Calculated properties

Crystal	Space group	Method	Plasma frequency [eV]	Rms Fermi velocity [×10⁵ m/s]	Resistivity times mean free path [×10⁻¹⁶ Ω m²]	Lowest plasma frequency [eV]	Highest plasma frequency [eV]	Resistivity times mean free path along best axis [×10⁻¹⁶ Ω m²]
La4PdSe2S	P2/m	r2SCAN+rVV10	2.53	3.45	28.6	2.17	2.90	23.1